First-principles data

trigonal BiInSe₂ (space group P3̄m1, no. 164) was studied in r²SCAN+rVV10, where its formation enthalpy equals -0.41 eV per atom.
Within r²SCAN+U, NiMnTiO4 (space group Imma) is found to have a formation enthalpy of -2.36 eV per atom.
CaIr2P2 (space group I4/mmm) was studied in r²SCAN, where its formation enthalpy equals -0.85 eV per atom.
CoNbF6 (space group P-1) was studied in r²SCAN+U, where its formation enthalpy equals -2.92 eV per atom.
Within r²SCAN, orthorhombic BeClF (space group Cmc2₁, no. 36) is found to have a formation enthalpy of -2.57 eV per atom.
Within r²SCAN+D4, P3N5H4Br6 (space group Cm) is found to have a formation enthalpy of -0.37 eV per atom.
Within r²SCAN, trigonal LiCaYF₆ (space group P3̄, no. 147) is found to have a formation enthalpy of -4.10 eV per atom.
Within r²SCAN, orthorhombic AuInP₂ (space group C222₁, no. 20) is found to have a formation enthalpy of -0.17 eV per atom.
Within r²SCAN, ScNi2B2C (space group I4/mmm) is found to have a formation enthalpy of -0.54 eV per atom.
cubic CsRbPb₂I₆ (space group Fm3̄m, no. 225) was studied in HSEsol, where its formation enthalpy equals -1.05 eV per atom.
quadruple perovskite CaCu₃Fe₄O₁₂ (space group Im3̄, no. 204) was studied in r²SCAN+U, where its formation enthalpy equals -1.45 eV per atom.
LiAlS2 (space group Pna21) was studied in r²SCAN, where its formation enthalpy equals -1.48 eV per atom.
Within r²SCAN, LuB12 (space group Fm-3m) is found to have a formation enthalpy of -0.26 eV per atom.
Within r²SCAN+rVV10, orthorhombic Rb₂Zn₃S₄ (space group Ibam, no. 72) is found to have a formation enthalpy of -1.16 eV per atom.
monoclinic HfO(OH)Cl (space group C2/m, no. 12) was studied in HSE, where its formation enthalpy equals -2.42 eV per atom.
monoclinic Ta₅Pt₆Sn₆ (space group Cm, no. 8) was studied in GGA-PBE, where its formation enthalpy equals -0.44 eV per atom.